TiAlN2 (I4_1/amd), substitutional cadmium impurity at the aluminum site, an ordered alloy
functional: optB86b-vdW on r²SCAN geometries
remark: not checked against measurements
dissolution energy of Cd with elemental bulk Cd and Al as reference states: 4.79 eV